- amorphous InGaO_x (In/Ga = 1/1), Ga atom (bonded to 4 O; 3.04 Å from the defect) at interstitial H (charge +1; as a hydroxyl; nearest metals In at 2.6 Å, Ga at 2.8 Å, In at 2.8 Å, Ga at 3.0 Å and Ga at 3.0 Å): LAK on r2SCAN geometries (remark: such values missed their lab check; a learned potential made the glass) ⁷¹Ga quadrupolar coupling constant C_Q 18.4 MHz
- zinc-blende GaAs (F-43m), Hf on Ga's site, charge +1, atom: As with 4 Ga at 2.45 to 2.46 Å, 4.7 Å from the defect: PBEsol ΔSCF on r2SCAN geometries (remark: such values missed their lab check; one k-point can split like atoms by about 0.3 eV) As 3d core-level binding energy shift from the defect-free crystal 0.20 eV
- isolated neutral O–Te atom pair, lowest-energy state found, with respect to the isolated atoms: scalar-relativistic CCSD(T) (remark: not checked against measurements) pair potential V(r) at r = 0.5 Å 849.3 eV, pair potential V(r) at r = 0.6 Å 478.5 eV, pair potential V(r) at r = 0.7 Å 284.6 eV, pair potential V(r) at r = 0.8 Å 177.9 eV, pair potential V(r) at r = 0.9 Å 113.8 eV, pair potential V(r) at r = 1 Å 69.18 eV
- cristobalite-like GeSe2 (I-42d), boron atom occupying a selenium lattice site: DD-RSH-CAM charge-state transition level (−/3−) referenced to the VBM 2.31 eV, charge-state transition level (−/3−) under the CBM 0.57 eV
- Si-I, nitrogen in an interstitial position, charge 0, Cs symmetry, local vibrational mode: the 2nd highest of 4: HSE06 at r2SCAN's lattice harmonic frequency calculated in the 64-atom host supercell with one k-point 774 1/cm
- amorphous Al2O3 with 7.2 F per nm², top Al atom (originally bonded to 2 O and 2 F) carrying 2 H (the surface has 2 F fewer), 1.11 nm² cell: r2SCAN+rVV10 (remark: a state may be metastable; one patch of a glass that a learned potential made; the surface is metastable, as it has a lower form) Bader charge of the Al atom 2.44 e, Q_Bader(ligands, total) -1.52 e, outward displacement Δz of the aluminum atom -0.04 Å, length of the shortest bond between Al and a surface atom 1.81 Å, residual coordination number of the Al atom to the surface 2
- the reaction Ti(Cp)* → Ti(cyclo[CCHCHCHCH])* + H* on Si-terminated C54-TiSi2(111): harmonic transition-state theory on rev-vdW-DF2 (remark: this method missed its lab check on barriers; the barrier may be too low, as DFT didn't follow the whole path) 200 °C forward rate constant, log10(k/s⁻¹) -5.7, 300 °C forward rate constant, log10(k/s⁻¹) -2.6, 400 °C forward rate constant, log10(k/s⁻¹) -0.4, log10 of the reverse reaction rate per site in s⁻¹ at unit coverages and 300 °C 2.4
- H atom transfer from adsorbed CH3CH to the Al-terminated Al3Ta(110) surface, leaving CH2CH*: harmonic transition-state theory on rev-vdW-DF2 (remark: this method missed its lab check on barriers) 200 °C forward rate constant, log10(k/s⁻¹) 0.8, 300 °C forward rate constant, log10(k/s⁻¹) 2.9, 400 °C forward rate constant, log10(k/s⁻¹) 4.3, log10 of the reverse reaction rate per site in s⁻¹ at unit coverages and 300 °C 8.3
- gas-phase reaction ZrF(NMe2)3 → ZrF(NMe2)2 + NMe2: a collision-limit estimate on CCSD(T)//PBE0-D3(BJ) (remark: not checked against measurements) log10 k∞ (s⁻¹), upper bound, 200 °C -21.4, log10 k∞ (s⁻¹), upper bound, 300 °C -14.2, log10 k∞ (s⁻¹), upper bound, 400 °C -9.2
- ligand dissociation Rh(CH3C(O)CHC(CH2)O)(C2H4)2* → Rh(C2H4)2* + CH3C(O)CHC(CH2)O* on the (211) facet of Rh: RPBE//rev-vdW-DF2 (remark: this method puts whole depositions too far uphill; a pose with a barely broken bond is lower) ΔEr (each adsorbed species calculated separately) -0.62 eV
- a-In–Ga–Zn–O with cation ratio In:Ga:Zn = 5:1:6, Zn atom (bonded to 4 O; 3.60 Å from the defect) at an O vacancy holding one H (charge -1; as H on metal; the missing O was bonded to 1 In, 1 Ga and 1 Zn; nearest metals Ga at 1.8 Å, Zn at 2.1 Å, In at 2.7 Å, In at 3.0 Å and Zn at 3.0 Å): r2SCAN (remark: not checked against measurements; a learned potential made the glass; it may ionize in a larger cell; metals trap two of the electrons, and in HSE06 such forms are almost never as stable as charge +1; includes a lasting rearrangement of the glass; without the cell's charged background, about 0.2 eV higher per unit of positive charge; with the core hole its sign may differ) ΔEB(Zn 1s, initial state) with respect to the pristine-film Zn average 0.21 eV, initial-state chemical shift of the Zn 1s XPS binding energy from the same atom's defect-free value 0.06 eV
- N2O adsorbed on TiN(111) whose next N layer is made up entirely of O, with one H per three O, attached to O, molecularly adsorbed at 1.08 per nm²: r2SCAN+rVV10 (remark: an idealized termination; at best metastable, as a reacted form is lower in r2SCAN+rVV10) shortest H···O hydrogen-bond distance (surface O-H donor) 2.12 Å, largest change in d(N–N) from the free to the adsorbed molecule -0.003 Å, largest change in N-O bond length on adsorption -0.001 Å
- Si-N bond breaking by H2O (HF-assisted, aqueous, Si3N4 cluster model Si(NH2)2F-NHSiH3), 3 additional explicit H₂O, etchant at 1 mol L⁻¹, associative reaction path: LC-ωPBE-D3(BJ)/SMD//B3LYP-D4 (remark: this method missed its lab check; the change with temperature is unreliable; ωB97M-V's Si-N barriers are far below those from measured etch rates) log10 of the Eyring rate constant per bond (s⁻¹) at 80 °C and 1 M etchant 7.0
- wurtzite GaN, sodium atom occupying a gallium lattice site, charge -1, spin 1/2, about Cs symmetry, nucleus: Na with 4 N at 2.19 to 2.26 Å, part of the defect, 2.26 Å from the atom with the most spin: DD-PBE0 on HSE06 geometries (remark: the isotropic part lacks core polarization) isotropic ²³Na HFCC -14.5 MHz, ²³Na axial hyperfine parameter b (with A∥ = a + 2b) 10.6 MHz
- gas-phase dissociative ionization e⁻ + MgH(NMe2) → Mg(NMe2) + H⁺ + 2 e⁻: ωB97M-V//ωB97X-D3(BJ) (remark: not checked against measurements) minimum energy thermochemically required for the reaction at 0 K 16.53 eV
- sinoite (N2OSi2), hydrogen in an interstitial position, charge 0, spin 1/2, about Cs symmetry, nucleus: H with 2 O at 2.34 to 2.44 Å and 2 N at 2.55 Å, part of the defect and with the most spin: DD-PBE0 on HSE06 geometries (remark: this charge is never the stable one) ¹H isotropic hyperfine coupling constant 1423 MHz, T(¹H) (A∥ = A_iso + 2T) -1.10 MHz, local spin population from Voronoi analysis 0.860 electrons
- PO⁺ formation from gas-phase POCl (e⁻ + POCl → PO⁺ + Cl + 2e⁻): ωB97M-V//ωB97X-D3(BJ) (remark: not checked against measurements) minimum energy thermochemically required for the reaction at 0 K 12.12 eV
- a-In–Ga–Zn–O with cation ratio In:Ga:Zn = 10:1:1, O atom (neighbours Ga at 1.80 Å (which has 3 O), In at 2.11 Å (5 O), In at 2.11 Å (5 O); 3.14 Å from the defect) at an O vacancy (charge +1; the missing O was bonded to 3 In and 1 Ga; nearest metals Ga at 1.9 Å, In at 2.3 Å, In at 2.5 Å, In at 2.8 Å and In at 3.5 Å): HSE06 on r2SCAN geometries (remark: a learned potential made the glass; this form is never the stable one in HSE06) local s spin magnetization inside the PAW sphere 0.005 electrons, p-orbital spin population in the atom's PAW sphere 0.034 electrons
- aqueous cleavage of the Si-O bond of SiH(SiH3)2-OH (a cluster model of silicon) by F⁻, 3 additional explicit H₂O, etchant at 1 mol L⁻¹, associative reaction path: B3LYP-D4/C-PCM (remark: this method missed its lab check) free energy rise between the two structures that determine the ωB97M-V barrier (25 °C) 88.4 kJ mol⁻¹
- S at the Σ11 (113)[1-10] symmetric tilt grain boundary in bcc Mo, one solute atom per 0.99 nm²: r2SCAN (remark: not checked against measurements) ΔE_seg,FS from substitutional bulk Mo, minimum-energy site on either fracture surface, negative if bound -4.83 eV
- tetragonal Ag2Lu (I4/mmm), at the r2SCAN equilibrium geometry: r2SCAN+SOC resistivity–mean free path product for transport along a, constant-λ approximation 15.9 ×10⁻¹⁶ Ω m², c-axis ρ₀λ figure of merit in the constant-mean-free-path approximation 16.7 ×10⁻¹⁶ Ω m², resistivity times electron mean free path (same λ for all states, from the directional mean of the conductivity) 16.2 ×10⁻¹⁶ Ω m²
- reaction of [Ru(H2O)6]³⁺ with CH4N2S in water to yield [Ru(CH4N2S)(H2O)5]³⁺ and H2O, ligand, in any protonation state: thiourea: LC-ωPBE-D3(BJ)/SMD//B3LYP-D4 with no outer waters (remark: the same calculation in ωB97M-V/SMD missed its lab check; the method's mean absolute error on like measurements is 8.8 log units) log stability constant (log₁₀ K) at 25 °C 9.8
- gas-phase ion-pair formation e⁻ + AcOEt → OEt⁻ + CH3CO⁺ + e⁻, parent molecule: ethyl acetate: CCSD(T)//ωB97X-D3(BJ) (remark: not checked against measurements) minimum energy thermochemically required for the reaction at 0 K 9.52 eV
- dissociation of Al(acac)Cl2* into AlCl2* and acac* on Al/Ni-terminated NiAl(110), acac: acetylacetonate: rev-vdW-DF2 (remark: this method puts whole depositions too far uphill) ΔEr (each adsorbed species calculated separately) 0.56 eV